According to r²SCAN, ZrNpN2Te (P21/m) has a nearest neighbours (Zr–N) of 2.10 Å, a nearest neighbours (Np–N) of 2.23 Å and a nearest neighbours (Zr–Te) of 3.06 Å.